interstitial H near the interface of SiO2 on Si(111), 5.3 Å into the amorphous SiO2 from interface 2, bonded to 1 O at charge +1, bonded to 1 Si at charge -1 / TASK (remark: one site in one model; shallow levels aren't counted) / stable charge with the Fermi level at the VBM of Si 1 e / stable charge with the Fermi level at the CBM of Si -1 e